First-principles data

[r2SCAN+U] sodium gadolinium titanium oxide (NaGdTi₂O₆) (Pmn2₁): lowest optical phonon frequency at Γ = 95 cm⁻¹
[phonons alone in r2SCAN, at 300 K] lanthanum palladium telluride (LaPd₄Te₂) (P4₂/mnm): r2SCAN electron mean free path at 300 K = 3.7 nm
[r2SCAN] scandium chloride (Sc₇Cl₁₂) (R3̄): E_form = -2.09 eV atom⁻¹
[Meep, on r2SCAN] CaLa₂In₃ intermetallic (P3̄m1): WGP extinction ratio at 365 nm = 19.8 dB, wire-grid transmittance T at λ = 365 nm = 64 %
[r2SCAN+rVV10] ScSbTe (Pnma): crystallographic density D_x = 6.47 g/cm³, formation energy with respect to competing phases = 65 meV/atom, atomisation energy per atom = 4.16 eV atom⁻¹
[r2SCAN+DMFT at 600 K with a fixed double counting, paramagnetic, with an assumed rate for phonons] scandium cobalt germanide (ScCo₆Ge₆) (P6/mmm) (remark: with mostly assumed scattering): dc resistivity ρ at T = 600 K (DMFT) = 55 μΩ·cm, thermoelectric power calculated within DMFT at 600 K = 15.6 μV/K
[phonons at Γ and the response to a field (r2SCAN)] BaAg₂GeS₄ (P3₁21): static relative permittivity supplied to AMSET = 11.3, polar phonon effective energy ħω_eff = 21 meV
[r2SCAN+rVV10] Sc₃Pt₂ intermetallic (I4/mmm): E_form = -1.04 eV atom⁻¹
[r2SCAN+rVV10, harmonic] lead tin telluride (Pb₄SnTe₅) (R3̄m): minimum optical phonon frequency at q = 0 (r2SCAN, imaginary given as negative) = 26 cm⁻¹, maximum Γ-point phonon frequency ω_max (r²SCAN, no non-analytic term correction) = 130 cm⁻¹, lowest wavenumber of the cell-doubling phonons calculated with r2SCAN (negative if imaginary) = 17 cm⁻¹, r²SCAN minimum phonon frequency (negative if imaginary, otherwise set to 0) = 0 cm⁻¹, maximum phonon frequency (r2SCAN) = 131 cm⁻¹, mean phonon wavenumber at the r²SCAN level = 71 cm⁻¹
[r2SCAN+rVV10] Pt2AsSe (P-6m2): plasma frequency along the a axis = 5.87 eV, b-axis plasma energy ħω_p = 5.87 eV, ω_p,c = 7.60 eV, plasma frequency maximized over polarization directions = 7.60 eV
[r2SCAN+rVV10] RhPt₃Bi₈ intermetallic (P2/m), elements: Pt and Rh: lowest Pt–Rh antisite pair formation energy = -0.05 eV
[r2SCAN] silver hafnium fluoride (Ag₂HfF₇) (C2/c): E_form = -2.67 eV atom⁻¹
[HSE06] InGaSeS₂ (Cmc2₁): computed E_g^dir = 2.79 eV, crystallographic density D_x = 4.24 g/cm³, formation energy with respect to competing phases = 6 meV/atom
[phonons alone in r2SCAN, at 300 K] SrPdIn₂ intermetallic (Cmcm), spin-orbit: if heavy: phonon-limited electrical resistivity at 300 K = 21.42 μΩ·cm, r2SCAN electron mean free path at 300 K, including any spin-orbit correction = 9.2 nm
[Boltzmann equation in r2SCAN] zinc beryllium telluride (ZnBe₂Te₃) (Cc): coherence fraction κ_C/(κ_P + κ_C) at 300 K from r2SCAN BTE calculations = 0.58 %, max/min LTC anisotropy at 300 K (DFT-r2SCAN + BTE) = 1.16, lattice thermal conductivity along the least conductive direction at 300 K (BTE, r2SCAN) = 16.06 W/m·K, ⟨Γ/ω⟩ (phonon BTE, r2SCAN, 300 K) = 0.53 %, average lattice thermal conductivity at 300 K (r2SCAN) = 17.5 W/m·K
[r2SCAN] BiNb₂O₆F(110) surface (Imma) (remark: perhaps lowered by a distortion): surface energy = 0.57 J m⁻²
[r2SCAN+rVV10] indium gallium arsenide (In₂GaAs₃) (I4̄m2): crystallographic density D_x = 5.54 g/cm³, formation energy with respect to competing phases = 21 meV/atom, atomisation energy per atom = 3.28 eV atom⁻¹
[r2SCAN] barium gallium oxide (Ba₅Ga₆O₁₄) (P2₁/c): shear modulus μ = 33 GPa, elastic modulus = 88 GPa
[strained cells' levels (r2SCAN, without spin-orbit coupling)] CdBeSe2 (Pna21): electron deformation potential = 5.0 eV
[r2SCAN+rVV10] chalcopyrite AgAlSe₂: E_form = -0.71 eV atom⁻¹
[HSE06] K2Ti4O9 (C2/m): high-frequency dielectric constant = 3.76, lowest optical phonon frequency at Γ = 68 cm⁻¹, frequency of the highest optical mode at the Γ point (LO–TO splitting included) = 983 cm⁻¹
[HSE06] scheelite-type SrMoO₄ (I4₁/a): high-frequency dielectric constant = 3.27, lowest optical phonon frequency at Γ = 99 cm⁻¹, frequency of the highest optical mode at the Γ point (LO–TO splitting included) = 942 cm⁻¹
[r2SCAN] zirconium sulfide (Zr₂₁S₈) (I4/m): imaginary part of the interband dielectric function averaged over 800–2500 nm = 41.4, mean absorption cross section per unit volume of a small sphere in water at wavelengths from 700 to 1350 nm = 5.1 μm² per μm³, mean absorption cross section per unit volume of a small sphere in water at wavelengths from 400 to 700 nm = 15.7 μm² per μm³
[PBE0] orthorhombic In₂Mo₃O₁₂: magnetization M = 0.00 μB per atom
[r2SCAN] RuZn₅ intermetallic (Immm): volume per atom = 13.6 Å^3/atom
[HSE06] Li2BaGeSe4 (I-42m): volume per atom = 25.8 Å^3/atom
[r2SCAN, for one domain at 0 K] chalcopyrite ZnSnAs₂: magnitude of d_33 along [001] = 0.0 pC/N
[r2SCAN+rVV10] InSn3Te4 (P4/mmm): E_form = -0.30 eV atom⁻¹
[HSE06] ZnTiNb2O8 (C2/c): computed E_g^dir = 4.60 eV
[r2SCAN] rubidium cadmium tin telluride (Rb₂CdSnTe₄) (I4̄2m): computed E_g^dir = 1.40 eV
[r2SCAN, from the optical spectrum] YZr₃Ir₂ intermetallic (Fd3̄m): Drude plasma energy ħω_p = 1.99 eV
[r2SCAN] Hf₃Co₈Cu intermetallic (R3m): magnetization M = 0.82 μB per atom